Calculated properties

[HSE06 hybrid DFT] Mg₂Hg₃Te₃SSe (space group C222₁, orthorhombic): average distance from Te to its 4 nearest neighbors = 2.805 Å
[HSE06 hybrid DFT] Mg6S4TeSe (space group P1): average distance from Te to its 4 nearest neighbors = 2.728 Å
[HSE06 hybrid DFT] AgAlTeSe (space group I2₁2₁2₁, orthorhombic): average distance from Te to its 4 nearest neighbors = 2.708 Å
[HSE06 hybrid DFT] Sn₂TeSeO₁₀ (space group C2, monoclinic) (remark: doubtful: two programs disagree under PBEsol): average distance from Te to its 4 nearest neighbors = 1.802 Å
[r2SCAN meta-GGA] Sc₄SbTe₃S (space group Cm, monoclinic): average distance from Te to its 4 nearest neighbors = 2.915 Å, average distance from S to its 4 nearest neighbors = 2.690 Å
[DFT (PBEsol)] Rb₂Na₂Cd₂Te₃Se (space group Pm, monoclinic): average distance from Te to its 4 nearest neighbors = 2.974 Å, average distance from Se to its 4 nearest neighbors = 2.790 Å
[DFT (PBEsol)] ordered ZnTe₀.₆Se₀.₄ (space group C2, monoclinic): average distance from Te to its 4 nearest neighbors = 2.617 Å
[DFT (PBEsol)] Nb2Te3 (space group C2/m): average distance from Te to its 4 nearest neighbors = 2.809 Å
[HSE06 hybrid DFT] Cd₂Zn₄S₂TeSe₃ (space group Cm, monoclinic): average distance from Te to its 4 nearest neighbors = 2.659 Å, average distance from Se to its 4 nearest neighbors = 2.507 Å
[HSE06 hybrid DFT] BeMg₂TeSeS (space group Cm, monoclinic): average distance from Te to its 4 nearest neighbors = 2.600 Å, average distance from S to its 4 nearest neighbors = 2.403 Å
[rVV10] HfTe₃ (space group P2₁/m, monoclinic): average distance from Te to its 4 nearest neighbors = 3.031 Å
[r2SCAN meta-GGA] MgAg₂SiTe₃S (space group Cm, monoclinic): average distance from Te to its 4 nearest neighbors = 2.734 Å, average distance from S to its 4 nearest neighbors = 2.439 Å
[DFT (PBEsol)] Ag₄Hg₂Ge₂Te₃SSe₄ (space group P1, triclinic): average distance from Te to its 4 nearest neighbors = 2.717 Å
[r2SCAN meta-GGA] Zr2Ti2As4TeSe3 (space group C2): average distance from Te to its 4 nearest neighbors = 2.833 Å, average distance from Se to its 4 nearest neighbors = 2.760 Å
[HSE06 hybrid DFT] Cu2HgSiTe3S (space group Cm): average distance from Te to its 4 nearest neighbors = 2.640 Å, average distance from S to its 4 nearest neighbors = 2.401 Å
[DFT (PBEsol)] Cd₆Zn₄Se₂Te₅S₃ (space group Pm, monoclinic): average distance from Te to its 4 nearest neighbors = 2.711 Å, average distance from S to its 4 nearest neighbors = 2.471 Å